Simulation summary

With PBEsol ΔSCF on r2SCAN+rVV10 geometries, we obtain for a surface Ge atom (bonded to 3 Ge, and to C of the adsorbate; 0.5 Å below the adsorbate-free surface's top heavy atom) beside intact adsorbed acetone on clean Ge(100)-p(2×2) with buckled dimers (coverage 0.78 × 10¹⁴ cm⁻²) (remark: a 3p hole stands in for the 3d one) a Ge 3d5/2 BE (vs. E$_{vac}$ of the adsorbate-free surface, one-point calibration to experiment) of 33.64 eV and a Ge 3d5/2 binding energy shift relative to the substrate peak of -0.18 eV.